DFT results

| Compound | Space group | Method | Remark | Formation energy [eV/atom] |
|---|---|---|---|---|
| YScSbAsO8 | I-4m2 | MACE-MPA-0 (machine-learned potential) | - | -2.4 |
| ZnAu₂Sr | #166 | r²SCAN+D3(BJ)-ATM | - | -0.6 |
| Zn₅S₂Se₂Te | #44 | GGA-PBEsol | - | -0.6 |
| Li₂RbCsBr₃Cl | #38 | GGA-PBEsol | - | -1.8 |
| SbInSe2 | Cm | HSE | - | -0.3 |
| NiRhRuTa | #47 | GGA-PBEsol | - | -0.4 |
| Zn₈SeTe₇ | #156 | PET-OMat-S (machine-learned potential) | - | -0.5 |
| B₇N₆As | #160 | LDA | doubtful: it includes the strain energy of another functional's geometry | -1.1 |